{"formula": "Co2MnSi", "sg": "P4/mmm", "case": "neutral Co vacancy, Co-rich", "xc": "DFT-r2SCAN", "defect formation energy [eV]": 1.82}
{"formula": "InSiTe3", "sg": "#162", "case": "neutral In vacancy defect, In-rich limit", "xc": "r2SCAN+rVV10", "defect formation energy [eV]": 3.08}
{"formula": "hexagonal Mn5Si3", "sg": "P63/mcm", "case": "neutral Mn vacancy, site 4d at 1/3 2/3 0, Mn-rich", "xc": "DFT-r2SCAN", "defect formation energy [eV]": 1.53}
{"formula": "Ba3F2N2Sr", "sg": "#8", "case": "neutral N vacancy defect, 2a site (0.61, 0, 0.87), N-rich conditions", "xc": "DFT-r2SCAN", "defect formation energy [eV]": 2.41}
{"formula": "Ge8Pd21", "sg": "#88", "case": "neutral Pd vacancy defect, Wyckoff position 16f (0.05, 0.34, 0.73), in the Pd-rich limit", "xc": "DFT-r2SCAN", "defect formation energy [eV]": 0.87}
{"formula": "Sr2ZnO3", "sg": "Pnma", "case": "neutral O vacancy, site 4c at 0.02 0.25 0.4, O-rich", "xc": "DFT-r2SCAN", "defect formation energy [eV]": 4.95}
{"formula": "GeMnNb", "sg": "#189", "case": "neutral Mn vacancy defect, Mn-rich limit", "xc": "DFT-r2SCAN", "defect formation energy [eV]": 1.29}
{"formula": "B4Ba2O11Sc2", "sg": "#15", "case": "neutral O vacancy defect, 4e site (0, 0.58, 0.25), under O-rich conditions", "xc": "DFT-r2SCAN", "defect formation energy [eV]": 5.86}
{"formula": "LaSF", "sg": "P4/nmm", "case": "neutral F vacancy, F-rich", "xc": "DFT-r2SCAN", "defect formation energy [eV]": 5.92}
{"formula": "rhombohedral LaAlO3", "sg": "R-3c", "case": "neutral Al vacancy, Al-rich", "xc": "DFT-r2SCAN", "defect formation energy [eV]": 13.02}
{"formula": "Cu3TaSe3S", "sg": "R3m", "case": "neutral Cu vacancy, Cu-rich", "xc": "DFT-r2SCAN", "defect formation energy [eV]": 1.01}
{"formula": "ZrP2S7", "sg": "Fddd", "case": "neutral P vacancy, P-rich", "xc": "r2SCAN+rVV10", "defect formation energy [eV]": 2.79}
{"formula": "pseudowollastonite-type GeO3Sr", "case": "neutral Ge vacancy defect, 4e site (0, 0.84, 0.25), under Ge-rich conditions", "xc": "DFT-r2SCAN", "defect formation energy [eV]": 7.86}
{"formula": "CuGa3P2Se2", "sg": "#115", "case": "neutral Cu vacancy defect, Cu-rich limit", "xc": "DFT-r2SCAN", "defect formation energy [eV]": 0.15}
{"formula": "BaIn2As2", "sg": "P2/m", "case": "neutral As vacancy, site 2n at 0.23 0.5 0.03, As-rich", "xc": "r2SCAN+rVV10", "defect formation energy [eV]": 2.72}
{"formula": "cubic La2O3", "sg": "#206", "case": "neutral O vacancy defect, O-rich limit", "xc": "DFT-r2SCAN", "defect formation energy [eV]": 6.90}
{"formula": "BeCdP4Sn2", "sg": "#82", "case": "neutral Cd vacancy defect, Cd-rich limit", "xc": "DFT-r2SCAN", "defect formation energy [eV]": 3.07}
{"formula": "tetradymite-type Sb2SeTe2", "sg": "#166", "case": "neutral Se vacancy defect, Se-rich limit", "xc": "r2SCAN+rVV10", "defect formation energy [eV]": 2.07}
{"formula": "CaSeO4", "sg": "Cmce", "case": "neutral Ca vacancy, Ca-rich", "xc": "DFT-r2SCAN", "defect formation energy [eV]": 12.56}
{"formula": "Mo15Se19", "sg": "#167", "case": "neutral Mo vacancy defect, Wyckoff position 36f (0.01, 0.16, 0.71), in the Mo-rich limit", "xc": "DFT-r2SCAN", "defect formation energy [eV]": 2.05}
{"formula": "SbSc4Se2", "sg": "#63", "case": "neutral Sb vacancy defect, Sb-rich limit", "xc": "DFT-r2SCAN", "remark": "Another defect let the crystal relax to a form that is 6 meV per atom lower, so the crystal may be unstable, though in a metal so small a gain may come from the sampling of k-points", "defect formation energy [eV]": 3.53}
{"formula": "BaSn", "sg": "Cmcm", "case": "neutral Sn vacancy, Sn-rich", "xc": "DFT-r2SCAN", "defect formation energy [eV]": 1.93}
{"formula": "Sc2SeSi", "sg": "#63", "case": "neutral Sc vacancy defect, Wyckoff position 4c at (0, 0.33, 0.25), Sc-rich limit", "xc": "DFT-r2SCAN", "defect formation energy [eV]": 1.76}
{"formula": "CdS2Zn", "sg": "#26", "case": "neutral S vacancy defect, S-rich growth, Wyckoff site 2b at x = 0.5, y = 0.35, z = 0.85", "xc": "DFT-r2SCAN", "defect formation energy [eV]": 3.01}
{"formula": "O9SrV4", "sg": "#85", "case": "neutral O vacancy defect, 8g site at (0.01, 0.67, 0.42), under O-rich conditions", "xc": "r2SCAN+U", "defect formation energy [eV]": 4.29}
{"formula": "Rb2Cu(H2P2O7)2·2H2O", "sg": "#2", "case": "neutral Rb vacancy defect, Rb-rich limit", "xc": "DFT-r2SCAN", "defect formation energy [eV]": 4.92}
{"formula": "Al2NNb3", "sg": "#213", "case": "neutral Nb vacancy defect, Nb-rich limit", "xc": "DFT-r2SCAN", "defect formation energy [eV]": 2.95}
{"formula": "As2CuO7Sr", "sg": "#14", "case": "neutral O vacancy defect, 4e site (0.1, 0.16, 0.89), under O-rich conditions", "xc": "DFT-r2SCAN", "defect formation energy [eV]": 1.96}
{"formula": "Cd2Na2Sr", "sg": "#139", "case": "neutral Na vacancy defect, Na-rich limit", "xc": "DFT-r2SCAN", "defect formation energy [eV]": 0.42}
{"formula": "MgO6P2", "sg": "#15", "case": "neutral Mg vacancy defect, Wyckoff position 4c at (0.25, 0.25, 0), Mg-rich limit", "xc": "DFT-r2SCAN", "defect formation energy [eV]": 11.52}
{"formula": "α-MnMoO4-type CrVO4", "sg": "C2/m", "case": "neutral V vacancy, site 4i at 0.27 0 0.9, V-rich", "xc": "r2SCAN+U", "defect formation energy [eV]": 10.39}
{"formula": "CaCo2Ge2", "sg": "#139", "case": "neutral Co vacancy defect, Co-rich limit", "xc": "DFT-r2SCAN", "defect formation energy [eV]": 0.79}